| compound | space group | case | theory | result |
|---|---|---|---|---|
| GePdSe4 | P2/m, no. 10 | - | r2SCAN+rVV10 | formation energy from the elements -0.27 eV atom⁻¹ |
| GeBr4 | I-42m | on the lattice of SiBr4 | HSE06+D3 | mean nearest-neighbor separation 2.276 Å; ⟨dNN⟩ (Ge site, 4-fold coordination) 2.276 Å |